As1 C2 Mo6 P1 (Amm2) by TM => density of states within about 0.4 eV of the Fermi level 0.709 states/eV per atom
RuRh2Pt6 (C2/m), neutral Pt vacancy (next to 6 Pt, 5 Rh and 1 Ru), 36-atom cell by r²SCAN+D3(BJ)-ATM+SOC => density of states within about 0.4 eV of the Fermi level 1.328 states/eV per atom